1. rhombohedral Hf4TaMo7 (space group R-3m, no. 166): DFT-r2SCAN G 72 GPa, modulus of elasticity 194 GPa
2. hexagonal ScVC2 (space group P6_3/mmc, no. 194): DFT-r2SCAN G 151 GPa, modulus of elasticity 367 GPa
3. hexagonal PdBi (space group P6_3/mmc, no. 194): DFT-r2SCAN G 26 GPa, modulus of elasticity 72 GPa
4. Ba3BiO (space group Pm-3m): r²SCAN+rVV10 G 24 GPa, modulus of elasticity 62 GPa
5. CsPbSb (space group P3m1): DFT-r2SCAN G 10 GPa, modulus of elasticity 25 GPa
6. tetragonal CaPb4Se5 (space group P4/nmm, no. 129): r²SCAN+rVV10 G 31 GPa, modulus of elasticity 78 GPa
7. Hf2As3Se (space group P4mm): r²SCAN+rVV10 G 68 GPa, modulus of elasticity 173 GPa
8. orthorhombic ReRhSi3 (space group Pbcn, no. 60): DFT-PBEsol G 123 GPa, modulus of elasticity 312 GPa